Computed values

| Formula | System | Functional | Remark | Result |
|---|---|---|---|---|
| gaseous Mo(C4H6)(CO)⁺ | doublet, cation of: (butadiene)(carbonyl)molybdenum | ωB97X-D3(BJ) | a ground state's spin is unsure | ZPE 2.641 eV |
| 7-layer stack of H-MoTe2 in AbA BcB CaC AbA BcB CaC AbA stacking | stacking notation starts at the bottom, capitals mark anions | DFT (LDA) | not checked against measurements | interlayer gap d between layers 1 and 2 from the bottom, measured between facing atomic planes 3.332 Å; interlayer gap d between layers 2 and 3 from the bottom, measured between facing atomic planes 3.338 Å; interlayer gap d between layers 3 and 4 from the bottom, measured between facing atomic planes 3.340 Å; interlayer gap d between layers 4 and 5 from the bottom, measured between facing atomic planes 3.340 Å; interlayer gap d between layers 5 and 6 from the bottom, measured between facing atomic planes 3.340 Å; interlayer gap d between layers 6 and 7 from the bottom, measured between facing atomic planes 3.334 Å |
| single gas-phase pair of neutral Cd and W atoms | lowest-energy state found, separate α and β spatial orbitals | scalar-relativistic r²SCAN | - | N_α − N_β at R = 1 Å 2; N_α − N_β at R = 1.1 Å 4; N_α − N_β at R = 1.2 Å 4; N_α − N_β at R = 1.3 Å 4; N_α − N_β at R = 1.4 Å 4; N_α − N_β at R = 1.5 Å 4 |
| Al(CH₃)₃F* + RhF₅* → Al(CH₃)₂F* + Rh(CH₃)F₅* on Rh(111) | - | RPBE//rev-vdW-DF2 | a bond is so stretched that an adsorbate may be little more than its pieces; a pose with a barely broken bond is lower; only an estimate, as no saddle converged; further bonds break past the saddle | activation energy E_a (reference: reactants adsorbed separately) 1.31 eV |
| the Si-terminated fluorite NiSi2(111) / 8 Cl atoms per nm² / Si-terminated fluorite NiSi2(111) junction | listed from the bottom up, close-packed rows parallel, the two leads aligned | DFT-PBEsol | the same calculation in r2SCAN missed its lab check; an idealized interface; a small or negative work is unsure | work of separation along the weakest cleavage plane 0.04 J/m^2 |
| adsorbed methanol on the bare (0001) surface of cobalt | coverage 1.19 × 10¹⁴ cm⁻², molecular state | vdW-DF2 | - | closest bonding distance of adsorbate O to surface Co 2.29 Å |
| single gas-phase pair of neutral Kr and Zr atoms | lowest-energy electronic solution found, head-on encounter, energy as E_CM | scalar-relativistic MP2 | not checked against measurements | distance of closest approach r_0 at E = 1 eV 2.431 Å; distance of closest approach r_0 at E = 3 eV 2.124 Å; distance of closest approach r_0 at E = 10 eV 1.796 Å; distance of closest approach r_0 at E = 30 eV 1.495 Å; distance of closest approach r_0 at E = 100 eV 1.175 Å; distance of closest approach r_0 at E = 300 eV 0.894 Å |
| amorphous Ga-Zn oxide (Ga:Zn = 2:1) | O atom (bonded to 3 Ga at 1.88 to 1.92 Å), defect-free, quenched sample 2 | HSE06 on r²SCAN geometries | such values missed their lab check; a learned potential made the glass | ¹⁷O quadrupole coupling C_Q (eQV_zz/h) 6.38 MHz |
| B-covered Ir(211) surface (atomic B adlayer) | simulation cell of 1.09 nm² in the surface plane | rev-vdW-DF2 | at best metastable in rev-vdW-DF2; lies above a mixture of thinner and denser layers in rev-vdW-DF2 | Φ(θ = 7.3 nm⁻²) 5.67 eV; average Bader charge per adsorbate at a coverage of 7.3 nm⁻² 0.21 e |
| amorphous SiO₂ surface bearing 4.1 OH groups per nm² | reaction [C4H10O2Si]H* + MoCl5 → [C4H10O2Si]MoCl4* + HCl at a full inhibitor layer of butyltrihydroxysilane (bound by Si(nBu)(OH)3 + H* → SiC4H11O2* + H2O; 2.8 per nm²), less one molecule per cell,, lateral cell area: 1.45 nm² | rev-vdW-DF2//r²SCAN+rVV10 | not checked against measurements; one patch of a glass that a learned potential made; the separated products may be too high; the slab has a lower form | energy of the separated products relative to the separated reactants -0.23 eV |
| adsorbed In cluster of size n = 4 on Cu(100) | putative global minimum, unreacted with the surface | RPBE | the same calculation in r2SCAN+rVV10 missed its lab check | E_b = [n E_adatom/slab − E_cluster/slab − (n − 1) E_slab]/n -0.01 eV; energy cost of splitting off one atom as an isolated adatom -0.01 eV; E_b/n relative to isolated gas-phase atoms (positive = bound) 2.28 eV; splitting energy into 2-atom + 2-atom adsorbed clusters -0.03 eV |
| interstitial H in amorphous InGaZnO4 of low density (5.24 g/cm³) | 168-atom sample no. 2 | HSE06 (relaxed in HSE06) | a learned potential made the glass; not checked against measurements; the RPA puts such levels lower in energy | thermodynamic transition level (+1/-1) below E_C (most favorable site per charge state, only hydride configurations at q = -1) -0.66 eV; E_C − ε(+1/-1) with each charge state at its lowest-energy site -0.35 eV |
| CHC-covered Si-terminated CoSi₂(111) | simulation cell of 1.12 nm² in the surface plane | rev-vdW-DF2 | - | Φ(θ = 8.1 nm⁻²) 2.99 eV; average Bader charge per adsorbate at a coverage of 8.1 nm⁻² -0.97 e |
| In-Ga-Zn oxide (amorphous, 1:3:2 metal atomic ratio) | O atom (bonded to 2 In and 1 Ga; 3.17 Å from the defect) at interstitial H (charge +1; as a hydroxyl; nearest metals Zn at 2.5 Å, In at 2.7 Å, Zn at 2.8 Å, Ga at 3.0 Å and Zn at 3.0 Å) | HSE06 on r²SCAN geometries | such values missed their lab check; a learned potential made the glass | ¹⁷O quadrupole coupling C_Q (eQV_zz/h) 4.33 MHz |
| In-Ga-Zn oxide (amorphous, 1:4:1 metal atomic ratio) | O atom (bonded to 1 In and 3 Ga; 3.70 Å from the defect) at interstitial H (charge +1; as a hydroxyl; nearest metals In at 2.5 Å, In at 2.7 Å, Ga at 3.0 Å, In at 3.2 Å and In at 3.3 Å) | DFT (r2SCAN) | such values missed their lab check; a learned potential made the glass | ¹⁷O quadrupole coupling C_Q (eQV_zz/h) 4.01 MHz; electric-field-gradient (EFG) asymmetry η 0.44 |
| Ti-doped polar orthorhombic Hf₀.₅Zr₀.₅O₂ (Pca2₁) with Ti on 6.25% of cation sites | (111) film under +1% biaxial strain, one quasirandom Hf₁₅Zr₁₅Ti₂O₆₄ supercell, lowest of the unconstrained polarization-reversal paths found, 32 f.u. reversed | HSE06 on r²SCAN+rVV10 geometries | - | calculated electronic band gap (at the transition state) 4.96 eV |